ReS₂Se₂Sn in P3m1 by PBE+D3(BJ) -> enthalpy of formation -0.15 eV per atom
CO₆Si₂ in C2, under uniaxial strain of +2.4% in the [010] direction by PBE+D3 -> effective mass of electrons 0.55 mₑ